Computed values

O7 Ta1 Tl2 Y1 (Cmmm, #65), nonmagnetic calculation; DFT (r2SCAN); formation energy from the elements -2.24 eV per atom
Cu4 O21 Sr7 Tc6 (C2/m, #12); r2SCAN+U; formation energy from the elements -2.22 eV per atom
Rh4 Se7 Si1 (R3, #146), nonmagnetic calculation; r2SCAN+rVV10; formation energy from the elements -0.54 eV per atom
Ni7 O8 (C2/m, #12); r2SCAN+U; formation energy from the elements -1.10 eV per atom
Bi1 Mo1 O4 (P-1, #2); r2SCAN+rVV10; formation energy from the elements -1.81 eV per atom
Al1 Mo1 O7 P1 (P21/c, #14); r2SCAN+rVV10; formation energy from the elements -2.53 eV per atom
F20 In3 N1 O2 Rb1 Sc3 (P1, #1); DFT (r2SCAN); formation energy from the elements -3.09 eV per atom
BaSrZr2O6 (Cmmm); hybrid DFT (HSE06); formation energy from the elements -3.40 eV per atom